Simulation summary

bixbyite In2O3 (space group Ia-3), F on O's site next to Si on In's site, charge +2, on the In site with 6 O at 2.13 to 2.23 Å
functional: DFT-r2SCAN
remark: such values missed their lab check, which had only other elements
initial-state In 3d core-level binding energy shift relative to the pristine crystal for an atom 2.5 Å from the defect center: 0.86 eV
initial-state In 3d BE shift vs. pristine bulk (one atom at 2.6 Å from the defect center, lower-valued of 2 distinct environments there): 0.98 eV
initial-state In 3d core-level shift (CLS, binding-energy scale) from pristine bulk for one atom in the shell 2.6 Å from the defect center, higher in value of the shell's 2 site classes: 1.09 eV
initial-state In 3d core-level binding energy shift relative to the pristine crystal for an atom 3.9 Å from the defect center: 0.91 eV
initial-state In 3d core-level binding energy shift relative to the pristine crystal for an atom 4.3 Å from the defect center: 0.92 eV